Computed values

Formula; Space group; System; Functional; Result
orthorhombic Sr2RhO2S2; Imm2; biaxial ε_∥ = +1%, (001) plane; PBE; "longest distance from Sr to its first shell of neighbours 3.444 Å; strain normal to the (001) plane -0.638 %"
SrAl2TiO6; Imm2; -; PBE; longest distance from Sr to its first shell of neighbours 2.493 Å
Sr2ZnTeO6; C2/m; +0.75% biaxial strain in the (001) plane; PBEsol; "longest distance from Sr to its first shell of neighbours 2.627 Å; strain normal to the (001) plane -0.568 %"
orthorhombic Sr3ZrSn2O9 (strontium zirconium tin oxide); Cmmm; biaxial ε_∥ = +1%, (010) plane; PBEsol; "longest distance from Sr to its first shell of neighbours 2.936 Å; strain normal to the (010) plane -0.710 %"